Calculated properties

Crystal & Space group & Method & Result \\
\hline
WMnAl & I4mm, no. 107 & r²SCAN & mean atoms-in-molecules (AIM) charge on W -0.95 e; mean atoms-in-molecules (AIM) charge on Mn -0.59 e; mean atoms-in-molecules (AIM) charge on Al 1.54 e \\
Pd2InGe & P21/m & r²SCAN & mean atoms-in-molecules (AIM) basin volume for Pd 18.8 Å³; mean atoms-in-molecules (AIM) basin volume for In 19.5 Å³; mean atoms-in-molecules (AIM) basin volume for Ge 15.6 Å³ \\
C₆H₅CuN₄O₂S & P2₁/c, no. 14 & r2SCAN+rVV10 & band-gap shift per unit pressure -23.2 meV/GPa; theoretical V(dE_g/dV) 0.36 eV; theoretical direct-gap volume deformation potential a_V -0.40 eV; inverse volume compressibility 15.5 GPa \\
BaMn(CO3)F2 & P63/m & r2SCAN+U & electron occupation of the 5p subshell per barium atom 6.0; VBM-referenced center of mass of the occupied Ba 5p partial DOS -11.55 eV; electron occupation of the 3d subshell per manganese atom 5.2; VBM-referenced center of mass of the occupied Mn 3d partial DOS -2.23 eV; electron occupation of the 2p subshell per carbon atom 1.4; VBM-referenced center of mass of the occupied C 2p partial DOS -7.17 eV \\